DFT results

NbSi₇C₈ in R3m, no. 160 by PBE → calculated E_g 0.00 eV
CuInIr₄O₈ in F4̄3m, no. 216, +2.4% [110] uniaxial strain by LDA → calculated E_g 0.00 eV
Nb4N5 in I4/m, -4.5% biaxial strain in the (100) plane, other dimensions held by LDA → calculated E_g 0.00 eV
ordered PtNiGe₀.₅Si₁.₅ in P4mm, no. 99, +1% (001) biaxial strain by LDA → calculated E_g 0.00 eV